First-principles data

With r2SCAN+rVV10, we obtain for an N atom (in C12H31GaN3; bonded to 2 C and Ga) of reacted Ga(NEt2)3 (turned into C12H31GaN3 (with H from the slab, on O)) on α-cristobalite SiO2(101) with 4.9 single silanols per nm² (coverage 0.61 per nm²) (remark: other products may be lower) a length of the shortest nitrogen–carbon bond of 1.45 Å, a length of the longest nitrogen–carbon bond of 1.46 Å, a nitrogen–gallium bond length of 1.84 Å and a height relative to the topmost heavy atom of the surface before adsorption of 2.6 Å.